crystal; space group; case; method; remark; result
HfSiTe (hafnium silicon telluride); #129; Se(Te) center, sublattice concentration 1/8; rev-vdW-DF2; doubtful: it includes the strain energy of another functional's geometry; energy of substitution -0.72 eV
Ni2In3(0001) surface; #164; film thickness 10.6 Å; GGA-PBE; -; density of states within about 0.2 eV of the Fermi energy 0.455 states/eV per atom